First-principles data

1. BaRh4B in P6/mmm: DFT-r2SCAN N(EF) 0.85 per eV per atom
2. C₂₈H₃₈Br₂Cu₂N₂P₂PtS₂ in P1̄, No. 2: r2SCAN+rVV10 shifted to the HSE06 gap refractive index at 589 nm for light polarized at 48° to a 1.77, n(589 nm) at 28° from c 1.86, refractive index n at 40° from [010] (λ = 589 nm) 2.19
3. Cs₂LiFeH₆ in P3̄m1, No. 164: r2SCAN shifted to the HSE06 gap energy at which direct absorption first reaches 1 per micrometre 4.27 eV, computed absorption threshold measured from the band-gap energy 0.81 eV, energy at which direct absorption first reaches 10 per micrometre 6.41 eV, absorption coefficient at 589 nm from direct transitions 0.00 per μm, η_max of an ideal 0.5 μm thick solar cell (direct transitions only) 0.1 %
4. CaPdAl₅ in P4/mmm, No. 123: DFT-r2SCAN (remark: metallic, and in good metals electrons carry most of the heat) Pugh's ratio B/G 1.38, longitudinal wave velocity 6.70 km/s, transverse speed of sound 4.07 km/s, mean sound velocity vm 4.50 km/s, T_Debye 507 K, κph,min 1.2 W/(m K)
5. La₂RuCu₃Sn₄ in P4̄m2, No. 115: DFT-r2SCAN d ln μ/d ln V of the magnetic moment μ 2.59, B 89.0 GPa
6. MgZnSnO₄ in Imma, No. 74: r2SCAN shifted to the HSE06 gap energy at which direct absorption first reaches 1 per micrometre 4.00 eV, computed absorption threshold measured from the band-gap energy 0.07 eV, energy at which direct absorption first reaches 10 per micrometre 4.89 eV, absorption coefficient at 589 nm from direct transitions 0.00 per μm, η_max of an ideal 0.5 μm thick solar cell (direct transitions only) 0.0 %
7. Zr₃NiIr₂Ga₂Al in Amm2, No. 38: DFT-r2SCAN Ga 4s PDOS per atom integrated over occupied states 1.2, occupied Ga 4s band center relative to the Fermi level -6.98 eV, Ga 4p PDOS per atom integrated over occupied states 2.4, occupied Ga 4p band center relative to the Fermi level -3.13 eV, Al 3p PDOS per atom integrated over occupied states 2.3, occupied Al 3p band center relative to the Fermi level -3.17 eV
8. i-MAX Sc₂V₄Al₃C₃ in C2/c, No. 15: DFT-r2SCAN average Bader volume per Sc atom 10.7 Å³, average Bader volume per V atom 10.4 Å³, average Bader volume per Al atom 19.8 Å³, average Bader volume per C atom 12.2 Å³